compound; case; method; remark; result
Ge-doped 2H-WS2 (P63/mmc) with 2.08% of S sites substituted (7.7×10²⁰ cm⁻³); bulk van der Waals crystal, ordered neutral dopants, lattice fixed at undoped-host r2SCAN+rVV10 values, 3m site, without spin-orbit coupling; LAK on r2SCAN+rVV10 geometries; "not checked against measurements; another form is close in energy, and other methods may prefer it"; "calculated mean energy of the minority-spin impurity band in the gap (above the valence band edge) 0.21 eV; calculated bottom of the minority-spin impurity band in the gap (above the valence band edge) 0.16 eV; calculated top of the minority-spin impurity band in the gap (above the valence band edge) 0.31 eV; filling of the minority-spin impurity band in the gap 1 %; share on Ge of the minority-spin impurity band in the gap 16 %; share on Ge's neighbors of the minority-spin impurity band in the gap 43 %"
InGaZnO4 (R3m) with [Pb_Ga] = 7.7×10²⁰ cm⁻³ (6.25% of all Ga sites); gallium and zinc occupying different crystal layers, neutral dopant superlattice, r2SCAN cell parameters of the undoped host, SOC excluded; TASK on r2SCAN geometries; not checked against measurements; "calculated mean energy of the minority-spin impurity band in the gap (above the valence band edge) 2.20 eV; calculated bottom of the minority-spin impurity band in the gap (above the valence band edge) 1.95 eV; calculated top of the minority-spin impurity band in the gap (above the valence band edge) 2.25 eV; filling of the minority-spin impurity band in the gap 0.0 %; share on Pb of the minority-spin impurity band in the gap 34 %; share on Pb's neighbors of the minority-spin impurity band in the gap 46 %"
β-Ga2O3 (C2/m) with Pb on 1.67% of the Ga sites (6.3×10²⁰ cm⁻³); periodic array of neutral dopants, site beside 6 O, at the undoped r2SCAN lattice, site symmetry m, no spin-orbit coupling; r2SCAN; "not checked against measurements; another form is close in energy, and other methods may prefer it"; "calculated mean energy of the minority-spin impurity band in the gap (above the valence band edge) 2.73 eV; calculated bottom of the minority-spin impurity band in the gap (above the valence band edge) 2.50 eV; calculated top of the minority-spin impurity band in the gap (above the valence band edge) 2.79 eV; filling of the minority-spin impurity band in the gap 0.0 %; share on Pb of the minority-spin impurity band in the gap 35 %; share on Pb's neighbors of the minority-spin impurity band in the gap 46 %"